DFT results

trigonal HgCdSe2 (space group P3m1) was studied in SevenNet-l3i5 (machine-learned potential), where its cell volume per atom equals 30.4 A^3/atom.

Within HSE06, BaSnSSe (space group Pmm2) (on the lattice of SrSnSSe) is found to have a calculated band gap of 0.44 eV.

Within r2SCAN+SOC, MoCo (space group P4/mmm) (on the lattice of MoIr) is found to have a magnetic moment of 0.81 μB/atom.

Within r²SCAN, tetragonal Al2BP2As (space group I-4m2) (-2.4% biaxial strain in the (001) plane, other dimensions held) is found to have a mean nearest-neighbor separation of 2.200 Å, a min. Al–1NN distance of 2.307 Å and a longest Al–neighbour distance in the first coordination sphere of 2.350 Å.

Within RPA@PBEsol, orthorhombic FeRh (iron rhodium) (space group Pmma) (remark: not the ground state; doubtful: it includes the strain energy of another functional's geometry) is found to have an enthalpy of formation of 0.04 eV atom⁻¹.

Within r²SCAN, rhombohedral PbIn2MgCl6 (space group R3) is found to have an elastic constant C44 of -5.59 GPa.

Within DD-r2SCANH, rhombohedral HfSnO3 (space group R3m) (-1.5% biaxial strain in the (0001) plane) is found to have a calculated min. direct gap of 4.371 eV.

Ga5Sb3Se3 (space group Pmm2) was studied in PBEsol, where its enthalpy of formation equals -0.28 eV atom⁻¹.

Within optB88-vdW, tetragonal RhZr2Mg (space group P4mm) (at 4.5 GPa) is found to have a density of states N(E) averaged over approximately EF ± 0.2 eV of 0.493 states/eV per atom and a Fermi velocity averaged over the Fermi surface of 4.067 10⁵ m/s.

Within PBEsol, tetragonal Ag2Cs3I (space group P4/mmm) is found to have a K0 of 10 GPa.

BaN2 (space group C2/c) was studied in r²SCAN, where its average Ba-site bond length (10 nearest neighbors) equals 2.916 Å.

trigonal AlGa3N2P2 (space group P3m1) was studied in PBEsol (remark: doubtful: differences from other cells or methods may come from unequal k-meshes, smearings or other settings; without LO-TO splitting), where its maximum zone-center phonon frequency (no LO-TO splitting) equals 602 cm-1.

Within SOGGA, cubic LiNaO (space group F-43m) is found to have an enthalpy of formation of -1.36 eV atom⁻¹.

Within r²SCAN, trigonal Zn2Sc3Ge (space group P-3m1) is found to have a cell volume per atom of 18.4 A^3/atom.

Within PET-OMat-S (machine-learned potential), tetragonal W2MgCaO8 (space group I-4) (remark: doubtful: the cell and its end members may not have kept one structure) is found to have a ΔE_mix vs. I41/a CaWO4 and I41/a MgWO4 of 20.81 meV per atom.

Within r²SCAN, 2H-CuScO2 (space group P63/mmc) (at 5 GPa) is found to have a softest optical mode frequency at q = 0 (negative if unstable) of 38.11 cm-1, a lattice thermal conductivity at 300 K, averaged over x, y and z of 23.27 W/(m·K), a κph(300 K) perpendicular to the c axis of 21.14 W/(m·K), a c-axis κ_lat at 300 K of 27.52 W/(m·K) and a directionally averaged lattice thermal conductivity at 300 K without isotope scattering of 23.79 W/(m·K).